{"formula": "rhombohedral In5N3P2", "sg": "R3m", "case": "neutral N vacancy (site 1 of 3), supercell size: 30 atoms", "xc": "mBEEF", "DOS within ~0.4 eV of E_F [states/eV per atom]": 0.145}
{"formula": "tetragonal Zr2Co2Al(100) slab", "sg": "P4/mbm", "case": "film thickness 3.4 Å", "xc": "r2SCAN+rVV10", "γ_surf [J/m^2]": 2.21}
{"formula": "rhombohedral Hf2Mo3Cr", "sg": "R-3m", "xc": "vdW-DF2", "DOS within ~0.4 eV of E_F [states/eV per atom]": 0.679}
{"formula": "Ag6Al", "sg": "R-3", "case": "(0001) surface, 9.3 Å film", "xc": "HISS", "work function φ [eV]": 4.53}
{"formula": "monoclinic ordered Cs0.5K0.5ZnSb0.75P0.25", "sg": "Cm", "xc": "PET-MAD-S 1.6 (machine-learned potential)", "bulk modulus B_0 [GPa]": 29}
{"formula": "trigonal Sc6RuP2", "sg": "P31m", "case": "neutral H interstitial defect, 27-atom supercell, referenced to the pure elements", "xc": "BEEF-vdW", "remark": "doubtful: it includes the strain energy of another functional's geometry", "defect formation enthalpy ΔH_f [eV]": -0.48}
{"formula": "Co2Ni4Al9", "sg": "R3", "xc": "PET-OMat-S (machine-learned potential)", "atomic volume [Å^3/atom]": 13.8}
{"formula": "CaAgCuSi2", "case": "(100) film, about 8 Å thick", "xc": "HISS", "computed E_g [eV]": 0.00}